Calculated properties

We ran r2SCAN+rVV10 on C₁₀H₁₂CuN₄O₆ (P1̄, No. 2) and found that its E_f is -0.5 eV/atom.
We ran r2SCAN+rVV10 on K₂SbAs (Amm2, No. 38) and found that its d_NN(Sb–As) is 2.70 Å and its d_NN(K–As) is 3.39 Å.
When HgC₄N₂H₄Br₂ (Imma, No. 74) is calculated with r2SCAN+rVV10, the C11 is 49.3 GPa, the C12 is 10.7 GPa, the C13 is 10.1 GPa, the C22 is 23.5 GPa, the C23 is 9.0 GPa and the C33 is 28.7 GPa.
When Sc₅CO₅ (C2/m, No. 12) is calculated with r²SCAN, the principal component of the electric field gradient at the carbon site is -0.25 ×10²¹ V/m² and the EFG asymmetry parameter η at the C site is 0.56.